{"formula": "Ru2PtNi", "sg": "Pmm2", "xc": "MS1", "calculated band gap [eV]": 0.0}